formula & system & theory & remark & result \\
\hline
gaseous RuBr2 & name: ruthenium dibromide & B2GP-PLYP-D3(BJ)//ωB97X-D3(BJ) & not checked against measurements; a ground state's spin is unsure & AIE 9.21 eV \\
rearranged OH-terminated amorphous SiO2 after adsorption of 2.8 HF/nm² & cell area 1.45 nm² & HSE06//r2SCAN+rVV10 & a rebuilt layer, which a real surface needn't reach; one patch of a glass that a learned potential made & vacuum-level shift ΔE_vac from the unmodified surface, with the slab-interior potential as reference 0.72 eV \\
CuAl2-type dichromium boride & relaxed using the r2SCAN functional & r2SCAN & the lattice has imaginary phonons at 295 K in one or more functionals & ⟨v_F⟩ 3.26 ×10⁵ m/s \\
SiMe2(NMe2)2 adsorbed on bare rutile TiO2(110) & non-dissociative adsorption, θ = 0.87 nm⁻² & rev-vdW-DF2//r2SCAN+rVV10 & not checked against measurements; depends on the slab's thickness & electronic adsorption energy ΔE_ads, exothermic negative -1.08 eV \\
hydroxylated α-Al2O3(0001) surface with 15.3 bridging OH groups per nm² & Cl atom (bonded to Ti; accepting an H bond from O; one of 4 alike) of intact adsorbed TiCl4, adsorbed at a surface density of 0.73 × 10¹⁴ per cm² & r2SCAN+rVV10 & - & Cl-Ti bond distance 2.34 Å; H···A hydrogen-bond length (accepted from O) 2.20 Å; vertical distance above the highest heavy atom of the adsorbate-free surface 2.6 Å \\
the reaction CO* → C* + O* on Si-terminated CoSi2(111) precovered with 16.1 Si per nm² & 1.12 nm² cell & optB88-vdW//rev-vdW-DF2 & not checked against measurements; the surface itself rearranges & surface reaction energy ΔE, each adsorbate in its own cell -0.12 eV \\
otherwise passivated Si(001)-(2×1):Cl surface & reaction Ge2H6(g) → Ge2H5* + H* (dissociative adsorption) at the two atoms of one dimer (bare Si and bare Si), simulation cell of area 2.36 nm² & r2SCAN+rVV10 & this method missed its lab check on barriers & transition-state energy above the adsorbed reactants 0.30 eV; ΔE_TS (vs. separated reactants) -0.50 eV; reverse activation barrier E_a,r 2.26 eV \\
SiH3SiH2* fragmentation step giving SiH3* + SiH2* on an Ni(111) slab & - & harmonic transition-state theory on rev-vdW-DF2 & this method missed its lab check on barriers; the path may rise further; a lower path, on which other bonds change too, may exist; only an estimate, as no saddle converged; further bonds break past the saddle & log10 k_f(200 °C) in s⁻¹ 7.2; log10 k_f(300 °C) in s⁻¹ 8.0; log10 k_f(400 °C) in s⁻¹ 8.6; log10 of the reverse rate coefficient in s⁻¹ per surface site at 300 °C, for unit coverages of the reacting species -2.4 \\
gas-phase addition of Si2H6 to OsO4 to form OsO2(SiH3O)2 & - & transition-state theory with Eckart tunneling on ωB97M-V//ωB97X-D3(BJ) & not checked against measurements; may be far slower at low pressure & decadic logarithm of the fraction of reactive collisions in the infinite-pressure limit at 100 °C -14.5; decadic logarithm of the fraction of reactive collisions in the infinite-pressure limit at 200 °C -12.4; decadic logarithm of the fraction of reactive collisions in the infinite-pressure limit at 300 °C -11.0; decadic logarithm of the fraction of reactive collisions in the infinite-pressure limit at 400 °C -10.0 \\
sublimation Al2(C6H12NO)2(Me)4(s) → Al2(C6H12NO)2(Me)4(g) (C6H12NO has SMILES CC([O-])=NC(C)(C)C) & molecular crystal, space group C2 & rev-vdW-DF2 & this method missed its lab check on differences between like compounds; probably too high, as the crystal has no thermal expansion or disorder & solid-to-vapor entropy change at 1 bar and 298 K 270 J/(mol K) \\
Ar/h-BN (one atom on a free-standing monolayer with a single N vacancy) & penetration transition state, optimized defect has two distinct faces, one denoted upper & rev-vdW-DF2 on r2SCAN+rVV10 geometries & - & total spin magnetic moment 1 μ_B; size of the largest atomic moment that opposes the main one (in its PAW sphere) 0.32 μB; size of the largest atomic moment (in its PAW sphere) 0.35 μB \\
SiHF2 adsorbed on Ir(211) & - & RPBE//rev-vdW-DF2 & the same calculation in rev-vdW-DF2 missed its lab check & formation energy referenced to gas-phase HF, SiH4 and H2 -3.12 eV \\